We ran rVV10 on a Cs₂WBr₆(111) slab (#225) (12.2 Å film) and found that its work function is 4.10 eV.
We ran HSE06 hybrid DFT on a Mg₂PtAg₃O₆(010) slab (#12) (13.8 Å film) and found that its work function is 5.44 eV.
When the point defect Ge_Ga (site 1 of 2) in Ga₃AlN₂P₂ (#38) (1 in 18) is calculated with HSE06 hybrid DFT, the calculated gap between filled and empty levels is 0.000 eV.
When the point defect Sb_S in GaSF (#58) (1 in 8) is calculated with r2SCAN meta-GGA, the net spin moment of the cell is 1 μB and the largest spin moment on one atom is 0.345 μB.
When a HfAgZn(110) slab (#107) (10.8 Å film) is calculated with PET-OMAD-S (machine-learned potential), the surface energy is 1.57 J/m².
When a neutral S vacancy (next to 1 Ga and 3 In) in In5GaS8 (I-4) (28-atom cell, from the pure elements) is calculated with r2SCAN+SOC (remark: doubtful: it includes the strain energy of another functional's geometry), the formation energy is 1.63 eV.
We ran BLYP on the (101) surface of CoGe2 (I4/mcm) (5.6 Å film) and found that its calculated band gap is 0.00 eV. Experimentally, bulk CoGe2 (phase not stated) has a band gap of 0 eV (metallic, no gap).
We ran r2SCAN+D3(BJ)-ATM on Sr₂Pd₄P₃ (#119) and found that its density of states within about 0.4 eV of the Fermi level is 0.408 states/eV per atom.
When Hf₄Ag₃PdCu₄ (#107) is calculated with MACE-MPA-0 (machine-learned potential), the bulk modulus is 128 GPa.
We ran DFT (PBEsol) on the point defect S_P (site 5 of 5) in In₅GaP₅As (#8) (1 in 15) (remark: doubtful) and found that its substitution energy is -0.16 eV.
When a MnNi₂Al₃(110) slab (#123) (4.0 Å film) is calculated with optPBE-vdW, the density of states within about 0.2 eV of the Fermi level is 0.651 states/eV per atom, the spin polarisation near the Fermi level is -17.42 % and the largest spin moment on one atom is 2.995 μB.
We ran DFT (PBEsol) on HfZr2TiO8 (Imm2) and found that its formation energy is -3.42 eV per atom.
When 1T-ZrTe₂ (#164) is calculated with rVV10, the lattice constant a is 4.015 Å and the lattice constant c is 6.745 Å. In experiments on it, a = 3.95, c = 6.63 Å (octahedral coordination).
When a Ta₄TiC₅(010) slab (#71) (8.8 Å film) is calculated with N12 (remark: doubtful: it includes the strain energy of another functional's geometry), the surface energy is 1.79 J/m².
We ran MS-PBEl on the point defect I_Se (site 1 of 3) in Cd₅HgSe₃Te₃ (#156) (1 in 9) (remark: doubtful: it includes the strain energy of another functional's geometry) and found that its substitution energy is 0.87 eV.
When the point defect P_Se in InAlSe₂ (#140) (1 in 16) is calculated with r2SCAN meta-GGA, the density of states within about 0.4 eV of the Fermi level is 0.201 states/eV per atom.